Relaxed structures from a DFT study of the etch step *RuF3 + *F → RuF4(g) (the Ru is an adatom, and takes F from the terrace) on Ru(10-10) with 1.1 F per nm² on its terrace

They can include metastable forms and reference structures, such as a clean host or a free molecule. Learned potentials proposed many of the starting structures, and made any amorphous part.

A slab (F4Ru65), relaxed in r2SCAN+rVV10 with the first 32 atoms held:
69
Lattice="10.788 0 0 -5.394 8.5036 0 0 0 25" pbc="T T F"
Ru 0 1.063 6
Ru 2.697 1.063 6
Ru 5.394 1.063 6
Ru 8.091 1.063 6
Ru -2.697 5.315 6
Ru 0 5.315 6
Ru 2.697 5.315 6
Ru 5.394 5.315 6
Ru -1.349 3.189 6.779
Ru 1.349 3.189 6.779
Ru 4.046 3.189 6.779
Ru 6.743 3.189 6.779
Ru -4.045 7.441 6.779
Ru -1.348 7.441 6.779
Ru 1.349 7.441 6.779
Ru 4.046 7.441 6.779
Ru 1.349 1.063 8.336
Ru 4.045 1.063 8.336
Ru 6.743 1.063 8.336
Ru 9.44 1.063 8.336
Ru -1.349 5.315 8.336
Ru 1.349 5.315 8.336
Ru 4.046 5.315 8.336
Ru 6.743 5.315 8.336
Ru 0 3.189 9.114
Ru 2.697 3.189 9.114
Ru 5.394 3.189 9.114
Ru 8.091 3.189 9.114
Ru -2.697 7.441 9.114
Ru 0 7.441 9.114
Ru 2.697 7.441 9.114
Ru 5.394 7.441 9.114
Ru -0.006 1.066 10.699
Ru 2.7 1.073 10.701
Ru 5.388 1.07 10.707
Ru 8.086 1.066 10.703
Ru -2.707 5.316 10.712
Ru 0 5.313 10.701
Ru 2.691 5.31 10.686
Ru 5.394 5.318 10.691
Ru -1.36 3.172 11.484
Ru 1.34 3.175 11.454
Ru 4.041 3.191 11.469
Ru 6.731 3.18 11.489
Ru -4.052 7.442 11.48
Ru -1.35 7.435 11.482
Ru 1.349 7.445 11.477
Ru 4.047 7.439 11.48
Ru 4.057 5.313 12.935
Ru 1.359 1.036 12.999
Ru 6.757 1.044 13.015
Ru 9.445 1.03 13.005
Ru 4.033 1.093 13.015
Ru -1.332 5.286 13.016
Ru 1.315 5.318 12.968
Ru 6.774 5.313 12.995
Ru 0.023 3.168 13.734
Ru 8.108 3.181 13.695
Ru -2.662 7.453 13.678
Ru -0.024 7.462 13.675
Ru 5.386 3.22 13.757
Ru 2.677 3.279 13.844
Ru 2.67 7.436 13.761
Ru 5.435 7.486 13.785
Ru 4.196 4.81 15.316
F 1.269 3.158 15.412
F 2.82 6.298 15.489
F 5.444 6.682 15.638
F 5.478 3.367 15.848

A slab (F4Ru65, net moment 1.2 μB), relaxed in r2SCAN+rVV10 with the first 32 atoms held:
69
Lattice="10.788 0 0 -5.394 8.5036 0 0 0 25" pbc="T T F"
Ru 0 1.063 6
Ru 2.697 1.063 6
Ru 5.394 1.063 6
Ru 8.091 1.063 6
Ru -2.697 5.315 6
Ru 0 5.315 6
Ru 2.697 5.315 6
Ru 5.394 5.315 6
Ru -1.349 3.189 6.779
Ru 1.349 3.189 6.779
Ru 4.046 3.189 6.779
Ru 6.743 3.189 6.779
Ru -4.045 7.441 6.779
Ru -1.348 7.441 6.779
Ru 1.349 7.441 6.779
Ru 4.046 7.441 6.779
Ru 1.349 1.063 8.336
Ru 4.045 1.063 8.336
Ru 6.743 1.063 8.336
Ru 9.44 1.063 8.336
Ru -1.349 5.315 8.336
Ru 1.349 5.315 8.336
Ru 4.046 5.315 8.336
Ru 6.743 5.315 8.336
Ru 0 3.189 9.114
Ru 2.697 3.189 9.114
Ru 5.394 3.189 9.114
Ru 8.091 3.189 9.114
Ru -2.697 7.441 9.114
Ru 0 7.441 9.114
Ru 2.697 7.441 9.114
Ru 5.394 7.441 9.114
Ru -0.005 1.066 10.697
Ru 2.7 1.074 10.7
Ru 5.389 1.071 10.703
Ru 8.088 1.066 10.701
Ru -2.705 5.317 10.706
Ru 0.003 5.314 10.699
Ru 2.695 5.312 10.691
Ru 5.395 5.315 10.691
Ru -1.357 3.172 11.484
Ru 1.342 3.177 11.459
Ru 4.044 3.189 11.474
Ru 6.736 3.178 11.485
Ru -4.051 7.438 11.475
Ru -1.35 7.437 11.481
Ru 1.349 7.447 11.475
Ru 4.047 7.437 11.481
Ru 4.052 5.307 12.947
Ru 1.352 1.033 12.988
Ru 6.752 1.049 13.011
Ru 9.443 1.025 12.999
Ru 4.031 1.091 13.011
Ru -1.334 5.291 13.008
Ru 1.315 5.323 12.966
Ru 6.776 5.306 12.985
Ru 0.019 3.173 13.736
Ru 8.108 3.186 13.7
Ru -2.665 7.449 13.68
Ru -0.026 7.459 13.678
Ru 5.4 3.222 13.773
Ru 2.678 3.255 13.81
Ru 2.668 7.439 13.758
Ru 5.426 7.474 13.767
F 1.285 3.1 15.407
Ru 4.104 4.781 15.382
F 2.768 6.319 15.507
F 5.409 6.574 15.583
F 5.35 3.28 15.874

A slab (F4Ru65), relaxed in r2SCAN+rVV10 with the first 32 atoms held:
69
Lattice="10.788 0 0 -5.394 8.5036 0 0 0 25" pbc="T T F"
Ru 0 1.063 6
Ru 2.697 1.063 6
Ru 5.394 1.063 6
Ru 8.091 1.063 6
Ru -2.697 5.315 6
Ru 0 5.315 6
Ru 2.697 5.315 6
Ru 5.394 5.315 6
Ru -1.349 3.189 6.779
Ru 1.349 3.189 6.779
Ru 4.046 3.189 6.779
Ru 6.743 3.189 6.779
Ru -4.045 7.441 6.779
Ru -1.348 7.441 6.779
Ru 1.349 7.441 6.779
Ru 4.046 7.441 6.779
Ru 1.349 1.063 8.336
Ru 4.045 1.063 8.336
Ru 6.743 1.063 8.336
Ru 9.44 1.063 8.336
Ru -1.349 5.315 8.336
Ru 1.349 5.315 8.336
Ru 4.046 5.315 8.336
Ru 6.743 5.315 8.336
Ru 0 3.189 9.114
Ru 2.697 3.189 9.114
Ru 5.394 3.189 9.114
Ru 8.091 3.189 9.114
Ru -2.697 7.441 9.114
Ru 0 7.441 9.114
Ru 2.697 7.441 9.114
Ru 5.394 7.441 9.114
Ru -0.002 1.067 10.699
Ru 2.698 1.071 10.699
Ru 5.395 1.071 10.707
Ru 8.088 1.069 10.702
Ru -2.705 5.313 10.708
Ru 0.006 5.309 10.705
Ru 2.7 5.314 10.697
Ru 5.4 5.315 10.695
Ru -1.348 3.173 11.485
Ru 1.35 3.175 11.451
Ru 4.046 3.186 11.459
Ru 6.736 3.182 11.485
Ru -1.35 7.446 11.478
Ru 1.354 7.44 11.484
Ru 4.049 7.434 11.478
Ru -4.052 7.451 11.486
Ru 9.434 0.995 12.985
Ru 1.34 1.083 13.016
Ru 4.04 1.085 13.009
Ru 6.758 1.066 13.017
Ru -1.35 5.334 12.994
Ru 1.291 5.287 12.983
Ru 4.053 5.328 12.953
Ru 6.788 5.301 12.991
Ru -0.034 3.18 13.739
Ru 8.144 3.186 13.727
Ru -2.667 7.472 13.675
Ru -0.021 7.466 13.674
Ru 2.702 3.236 13.784
Ru 5.409 3.234 13.776
Ru 2.66 7.427 13.762
Ru 5.417 7.472 13.775
Ru 3.843 4.589 15.343
F -1.322 3.15 15.385
F 2.708 6.242 15.504
F 5.464 6.736 15.575
F 5.167 3.186 15.863

A slab (F4Ru65, net moment 0.8 μB), relaxed in r2SCAN+rVV10 with the first 32 atoms held:
69
Lattice="10.788 0 0 -5.394 8.5036 0 0 0 25" pbc="T T F"
Ru 0 1.063 6
Ru 2.697 1.063 6
Ru 5.394 1.063 6
Ru 8.091 1.063 6
Ru -2.697 5.315 6
Ru 0 5.315 6
Ru 2.697 5.315 6
Ru 5.394 5.315 6
Ru -1.349 3.189 6.779
Ru 1.349 3.189 6.779
Ru 4.046 3.189 6.779
Ru 6.743 3.189 6.779
Ru -4.045 7.441 6.779
Ru -1.348 7.441 6.779
Ru 1.349 7.441 6.779
Ru 4.046 7.441 6.779
Ru 1.349 1.063 8.336
Ru 4.045 1.063 8.336
Ru 6.743 1.063 8.336
Ru 9.44 1.063 8.336
Ru -1.349 5.315 8.336
Ru 1.349 5.315 8.336
Ru 4.046 5.315 8.336
Ru 6.743 5.315 8.336
Ru 0 3.189 9.114
Ru 2.697 3.189 9.114
Ru 5.394 3.189 9.114
Ru 8.091 3.189 9.114
Ru -2.697 7.441 9.114
Ru 0 7.441 9.114
Ru 2.697 7.441 9.114
Ru 5.394 7.441 9.114
Ru -0.003 1.067 10.698
Ru 2.697 1.071 10.699
Ru 5.394 1.071 10.704
Ru 8.088 1.069 10.701
Ru -2.705 5.313 10.705
Ru 0.006 5.312 10.701
Ru 2.698 5.312 10.695
Ru 5.4 5.314 10.693
Ru -1.35 3.174 11.484
Ru 1.345 3.175 11.457
Ru 4.048 3.186 11.462
Ru 6.737 3.181 11.486
Ru -4.052 7.447 11.485
Ru -1.351 7.445 11.477
Ru 1.353 7.44 11.481
Ru 4.049 7.435 11.477
Ru 9.437 0.996 12.981
Ru 1.344 1.075 13.012
Ru 4.042 1.082 13.005
Ru 6.758 1.061 13.01
Ru -1.348 5.332 12.988
Ru 1.297 5.291 12.981
Ru 4.052 5.326 12.95
Ru 6.781 5.301 12.987
Ru -0.029 3.179 13.74
Ru 8.14 3.185 13.736
Ru -2.669 7.459 13.678
Ru -0.021 7.462 13.678
Ru 2.7 3.233 13.774
Ru 5.398 3.226 13.772
Ru 2.66 7.433 13.757
Ru 5.417 7.472 13.774
F -1.339 3.152 15.387
Ru 3.875 4.626 15.352
F 2.711 6.261 15.507
F 5.452 6.709 15.572
F 5.184 3.202 15.864

A slab (F4Ru65), relaxed in r2SCAN+rVV10 with the first 32 atoms held:
69
Lattice="10.788 0 0 -5.394 8.5036 0 0 0 25" pbc="T T F"
Ru 0 1.063 6
Ru 2.697 1.063 6
Ru 5.394 1.063 6
Ru 8.091 1.063 6
Ru -2.697 5.315 6
Ru 0 5.315 6
Ru 2.697 5.315 6
Ru 5.394 5.315 6
Ru -1.349 3.189 6.779
Ru 1.349 3.189 6.779
Ru 4.046 3.189 6.779
Ru 6.743 3.189 6.779
Ru -4.045 7.441 6.779
Ru -1.348 7.441 6.779
Ru 1.349 7.441 6.779
Ru 4.046 7.441 6.779
Ru 1.349 1.063 8.336
Ru 4.045 1.063 8.336
Ru 6.743 1.063 8.336
Ru 9.44 1.063 8.336
Ru -1.349 5.315 8.336
Ru 1.349 5.315 8.336
Ru 4.046 5.315 8.336
Ru 6.743 5.315 8.336
Ru 0 3.189 9.114
Ru 2.697 3.189 9.114
Ru 5.394 3.189 9.114
Ru 8.091 3.189 9.114
Ru -2.697 7.441 9.114
Ru 0 7.441 9.114
Ru 2.697 7.441 9.114
Ru 5.394 7.441 9.114
Ru 0.006 1.06 10.712
Ru 2.698 1.061 10.709
Ru 5.392 1.063 10.704
Ru 8.095 1.064 10.704
Ru -2.697 5.322 10.705
Ru 0.002 5.312 10.71
Ru 2.685 5.313 10.678
Ru 5.395 5.316 10.684
Ru -1.353 3.18 11.495
Ru 1.364 3.186 11.483
Ru 4.037 3.186 11.457
Ru 6.74 3.179 11.481
Ru -4.048 7.439 11.488
Ru -1.347 7.445 11.477
Ru 1.35 7.446 11.48
Ru 4.046 7.436 11.472
Ru 4.035 5.338 12.903
Ru 6.759 1.041 13.011
Ru 9.458 1.017 13.017
Ru 1.339 1.092 13.011
Ru 4.035 1.075 13.008
Ru -1.367 5.342 13.019
Ru 1.305 5.315 12.985
Ru 6.77 5.297 13.001
Ru -0.02 3.179 13.684
Ru 5.415 3.204 13.721
Ru 8.116 3.185 13.675
Ru -2.706 7.478 13.746
Ru -0.022 7.459 13.695
Ru 2.694 3.263 13.815
Ru 5.428 7.331 13.802
Ru 2.681 7.458 13.762
Ru 4.25 4.903 15.267
F -3.998 7.597 15.398
F 2.895 6.395 15.537
F 5.502 3.42 15.782
F 2.773 3.463 15.869

A slab (F4Ru65, net moment 0.1 μB), relaxed in r2SCAN+rVV10 with the first 32 atoms held:
69
Lattice="10.788 0 0 -5.394 8.5036 0 0 0 25" pbc="T T F"
Ru 0 1.063 6
Ru 2.697 1.063 6
Ru 5.394 1.063 6
Ru 8.091 1.063 6
Ru -2.697 5.315 6
Ru 0 5.315 6
Ru 2.697 5.315 6
Ru 5.394 5.315 6
Ru -1.349 3.189 6.779
Ru 1.349 3.189 6.779
Ru 4.046 3.189 6.779
Ru 6.743 3.189 6.779
Ru -4.045 7.441 6.779
Ru -1.348 7.441 6.779
Ru 1.349 7.441 6.779
Ru 4.046 7.441 6.779
Ru 1.349 1.063 8.336
Ru 4.045 1.063 8.336
Ru 6.743 1.063 8.336
Ru 9.44 1.063 8.336
Ru -1.349 5.315 8.336
Ru 1.349 5.315 8.336
Ru 4.046 5.315 8.336
Ru 6.743 5.315 8.336
Ru 0 3.189 9.114
Ru 2.697 3.189 9.114
Ru 5.394 3.189 9.114
Ru 8.091 3.189 9.114
Ru -2.697 7.441 9.114
Ru 0 7.441 9.114
Ru 2.697 7.441 9.114
Ru 5.394 7.441 9.114
Ru 0.006 1.061 10.71
Ru 2.698 1.062 10.708
Ru 5.39 1.062 10.703
Ru 8.095 1.063 10.702
Ru -2.697 5.322 10.702
Ru 0.002 5.312 10.707
Ru 2.686 5.313 10.677
Ru 5.395 5.316 10.683
Ru -1.353 3.179 11.493
Ru 1.364 3.188 11.481
Ru 4.037 3.188 11.456
Ru 6.74 3.18 11.479
Ru -4.049 7.438 11.488
Ru -1.349 7.445 11.478
Ru 1.347 7.446 11.479
Ru 4.048 7.437 11.472
Ru 4.037 5.338 12.902
Ru 6.76 1.041 13.007
Ru 9.457 1.019 13.011
Ru 1.341 1.092 13.006
Ru 4.035 1.082 13.004
Ru -1.363 5.337 13.013
Ru 1.308 5.315 12.982
Ru 6.768 5.297 12.999
Ru -0.019 3.185 13.687
Ru 5.416 3.201 13.72
Ru 8.116 3.186 13.679
Ru -2.707 7.469 13.747
Ru -0.021 7.457 13.698
Ru 2.696 3.263 13.815
Ru 5.424 7.337 13.799
Ru 2.682 7.457 13.76
Ru 4.256 4.903 15.267
F -4.002 7.6 15.397
F 2.906 6.398 15.538
F 5.502 3.413 15.782
F 2.77 3.475 15.87

A slab (F4Ru65, net moment 1.2 μB), relaxed in r2SCAN+rVV10 with the first 32 atoms held:
69
Lattice="10.788 0 0 -5.394 8.5036 0 0 0 22.5" pbc="T T F"
Ru 0 1.063 6
Ru 2.697 1.063 6
Ru 5.394 1.063 6
Ru 8.091 1.063 6
Ru -2.697 5.315 6
Ru 0 5.315 6
Ru 2.697 5.315 6
Ru 5.394 5.315 6
Ru -1.349 3.189 6.779
Ru 1.349 3.189 6.779
Ru 4.046 3.189 6.779
Ru 6.743 3.189 6.779
Ru -4.045 7.441 6.779
Ru -1.348 7.441 6.779
Ru 1.349 7.441 6.779
Ru 4.046 7.441 6.779
Ru 1.349 1.063 8.336
Ru 4.045 1.063 8.336
Ru 6.743 1.063 8.336
Ru 9.44 1.063 8.336
Ru -1.349 5.315 8.336
Ru 1.349 5.315 8.336
Ru 4.046 5.315 8.336
Ru 6.743 5.315 8.336
Ru 0 3.189 9.114
Ru 2.697 3.189 9.114
Ru 5.394 3.189 9.114
Ru 8.091 3.189 9.114
Ru -2.697 7.441 9.114
Ru 0 7.441 9.114
Ru 2.697 7.441 9.114
Ru 5.394 7.441 9.114
Ru -0.005 1.066 10.697
Ru 2.699 1.074 10.701
Ru 5.388 1.07 10.703
Ru 8.087 1.066 10.701
Ru -2.705 5.317 10.706
Ru 0.003 5.313 10.699
Ru 2.695 5.313 10.691
Ru 5.395 5.315 10.691
Ru -1.357 3.172 11.484
Ru 1.342 3.178 11.46
Ru 4.044 3.189 11.473
Ru 6.736 3.178 11.484
Ru -4.051 7.438 11.475
Ru -1.35 7.437 11.48
Ru 1.349 7.447 11.475
Ru 4.047 7.437 11.482
Ru 4.051 5.307 12.947
Ru 1.352 1.033 12.988
Ru 6.751 1.05 13.011
Ru 9.443 1.026 12.999
Ru 4.031 1.091 13.011
Ru -1.334 5.291 13.007
Ru 1.315 5.323 12.965
Ru 6.776 5.306 12.985
Ru 0.02 3.173 13.736
Ru 8.107 3.186 13.699
Ru -2.666 7.449 13.68
Ru -0.026 7.458 13.677
Ru 5.402 3.221 13.773
Ru 2.678 3.254 13.81
Ru 2.668 7.441 13.758
Ru 5.426 7.473 13.768
F 1.284 3.102 15.407
Ru 4.096 4.78 15.381
F 2.765 6.321 15.508
F 5.409 6.569 15.583
F 5.349 3.283 15.873

A slab (F4Ru65), relaxed in r2SCAN+rVV10 with the first 32 atoms held:
69
Lattice="10.788 0 0 -5.394 8.5036 0 0 0 22.5" pbc="T T F"
Ru 0 1.063 6
Ru 2.697 1.063 6
Ru 5.394 1.063 6
Ru 8.091 1.063 6
Ru -2.697 5.315 6
Ru 0 5.315 6
Ru 2.697 5.315 6
Ru 5.394 5.315 6
Ru -1.349 3.189 6.779
Ru 1.349 3.189 6.779
Ru 4.046 3.189 6.779
Ru 6.743 3.189 6.779
Ru -4.045 7.441 6.779
Ru -1.348 7.441 6.779
Ru 1.349 7.441 6.779
Ru 4.046 7.441 6.779
Ru 1.349 1.063 8.336
Ru 4.045 1.063 8.336
Ru 6.743 1.063 8.336
Ru 9.44 1.063 8.336
Ru -1.349 5.315 8.336
Ru 1.349 5.315 8.336
Ru 4.046 5.315 8.336
Ru 6.743 5.315 8.336
Ru 0 3.189 9.114
Ru 2.697 3.189 9.114
Ru 5.394 3.189 9.114
Ru 8.091 3.189 9.114
Ru -2.697 7.441 9.114
Ru 0 7.441 9.114
Ru 2.697 7.441 9.114
Ru 5.394 7.441 9.114
Ru 0.001 1.064 10.702
Ru 2.7 1.07 10.702
Ru 5.391 1.069 10.702
Ru 8.09 1.065 10.702
Ru -2.704 5.316 10.701
Ru 0.007 5.315 10.701
Ru 2.697 5.316 10.693
Ru 5.394 5.316 10.693
Ru -1.348 3.174 11.488
Ru 1.357 3.178 11.478
Ru 4.046 3.188 11.467
Ru 6.734 3.177 11.478
Ru -4.05 7.441 11.477
Ru -1.349 7.441 11.476
Ru 1.354 7.441 11.477
Ru 4.046 7.433 11.479
Ru 9.439 1.014 13.005
Ru 1.339 1.056 13.012
Ru 4.046 1.086 13.005
Ru 6.752 1.055 13.011
Ru -1.348 5.313 13.009
Ru 1.306 5.308 12.978
Ru 4.046 5.309 12.956
Ru 6.786 5.308 12.978
Ru -0.023 3.182 13.687
Ru 8.114 3.182 13.687
Ru -2.669 7.466 13.681
Ru -0.028 7.465 13.681
Ru 2.681 3.233 13.776
Ru 5.41 3.232 13.776
Ru 2.668 7.436 13.763
Ru 5.424 7.435 13.763
Ru 4.045 4.77 15.447
F 2.727 6.309 15.528
F 5.364 6.308 15.528
F 2.711 3.303 15.847
F 5.381 3.304 15.847

A slab (F4Ru65, net moment 0.6 μB), relaxed in r2SCAN+rVV10 with the first 32 atoms held:
69
Lattice="10.788 0 0 -5.394 8.5036 0 0 0 22.5" pbc="T T F"
Ru 0 1.063 6
Ru 2.697 1.063 6
Ru 5.394 1.063 6
Ru 8.091 1.063 6
Ru -2.697 5.315 6
Ru 0 5.315 6
Ru 2.697 5.315 6
Ru 5.394 5.315 6
Ru -1.349 3.189 6.779
Ru 1.349 3.189 6.779
Ru 4.046 3.189 6.779
Ru 6.743 3.189 6.779
Ru -4.045 7.441 6.779
Ru -1.348 7.441 6.779
Ru 1.349 7.441 6.779
Ru 4.046 7.441 6.779
Ru 1.349 1.063 8.336
Ru 4.045 1.063 8.336
Ru 6.743 1.063 8.336
Ru 9.44 1.063 8.336
Ru -1.349 5.315 8.336
Ru 1.349 5.315 8.336
Ru 4.046 5.315 8.336
Ru 6.743 5.315 8.336
Ru 0 3.189 9.114
Ru 2.697 3.189 9.114
Ru 5.394 3.189 9.114
Ru 8.091 3.189 9.114
Ru -2.697 7.441 9.114
Ru 0 7.441 9.114
Ru 2.697 7.441 9.114
Ru 5.394 7.441 9.114
Ru -0.003 1.062 10.706
Ru 2.697 1.065 10.699
Ru 5.391 1.064 10.706
Ru 8.091 1.06 10.699
Ru -2.701 5.315 10.704
Ru 0.008 5.314 10.706
Ru 2.704 5.315 10.695
Ru 5.406 5.315 10.683
Ru -1.347 3.184 11.486
Ru 1.359 3.186 11.483
Ru 4.05 3.192 11.473
Ru 6.74 3.182 11.475
Ru -4.048 7.448 11.475
Ru -1.348 7.445 11.486
Ru 1.359 7.444 11.483
Ru 4.051 7.438 11.474
Ru 9.409 1.028 13.006
Ru 1.343 1.06 13.012
Ru 4.015 1.098 13.006
Ru 6.737 1.066 13.012
Ru -1.355 5.315 13.011
Ru 1.312 5.315 12.989
Ru 4.076 5.315 12.954
Ru 6.754 5.315 12.984
Ru -0.036 3.175 13.685
Ru 8.104 3.185 13.691
Ru -2.683 7.446 13.69
Ru -0.036 7.454 13.684
Ru 2.668 3.249 13.769
Ru 5.407 3.155 13.754
Ru 2.666 7.383 13.769
Ru 5.407 7.472 13.754
Ru 3.522 5.309 15.391
F 4.975 3.915 15.635
F 4.973 6.705 15.633
F 2.26 3.755 15.773
F 2.256 6.862 15.769
